Task: estimate the GGA-PBEsol result for a carbon dopant on a nitrogen site (C_N) (next to 2 Mg, 3 Nb and 1 Sc) in MgScNb₂N₄ in P2/m (substituted fraction x = 1/16) (remark: doubtful: the cells may differ in a second way, such as a distortion that only some of them made, so their differences needn't come from the stated change).
Answer: N(E) within ~0.4 eV of EF 0.260 states/eV per atom

Q: What does r²SCAN give for Ti₂Ag₂Cu₂AlGa in P4̄m2 (remark: doubtful: the cells may differ in a second way, such as a distortion that only some of them made, so their differences needn't come from the stated change)?
A: The N(E) within ~0.4 eV of EF is 0.503 states/eV per atom.